Calculated properties

According to GGA-PBEsol, the Au_{Cu} defect (site 1 of 3) in Sn2Cu5Ag (space group No. 38) (20% Au) has an a of 4.348 Å, a unit-cell edge length b of 5.771 Å, a cell parameter along the c axis of 9.911 Å, a ⟨dNN⟩ (dopant site, 12-fold coordination) of 2.819 Å and a relative change in volume per atom of 6.229 %.